Calculated properties

RuRe3V3Si (#160) / r2SCAN meta-GGA / shear modulus G 152 GPa / Young modulus 390 GPa